Computed values

## zinc-blende GaP (F-43m), Tc on Ga's site, charge -1, spin 1/2, about C3v symmetry, nucleus: P with 1 Tc at 2.29 Å and 3 Ga at 2.34 to 2.37 Å, 2.29 Å from the atom with the most spin, mean of 3 alike
hybrid DFT (HSE06) results
remark: the isotropic part lacks core polarization
smallest-magnitude principal value of the ³¹P hyperfine tensor: -39.3 MHz
intermediate-magnitude principal value of the ³¹P hyperfine tensor: -43.4 MHz
strongest principal phosphorus-31 hyperfine coupling: -43.6 MHz